DFT results

* a-HfO2 with a surface OH coverage of 6.7 per nm², Ge2H6 adsorbed, in-plane cell area 1.19 nm²: r2SCAN+rVV10 (remark: one patch of a glass that a learned potential made) shortest distance from the molecule's H to the surface's Hf 2.53 Å, net Bader charge of the adsorbed molecule 0.02 e